According to r²SCAN-L, Si2GeSSe5 [P3m1, No. 156] (remark: doubtful: it includes the strain energy of another functional's geometry) has a heat of formation of -0.3 eV/atom.
According to LDA, TaW2MoAs4 [Amm2, No. 38] has a heat of formation of -0.2 eV/atom.
At the HSE06 level, GeNi3Si2 [P4mm, No. 99] shows a heat of formation of -0.2 eV/atom.
At the RPA@r²SCAN level, ZnHfO3 [R3c, No. 161] shows a heat of formation of -2.9 eV/atom.
At the r²SCAN level, Rb2KInI4 [P2/m] shows a heat of formation of -1.5 eV/atom.
At the PBEsol level, LaPdGeO [P4/nmm, No. 129] shows a heat of formation of -1.5 eV/atom.
According to RPA@r²SCAN, TiAg2 [P6/mmm, No. 191] has a heat of formation of 0.1 eV/atom.
According to optPBE-vdW, CaYSeS [R3m] has a heat of formation of -2.1 eV/atom.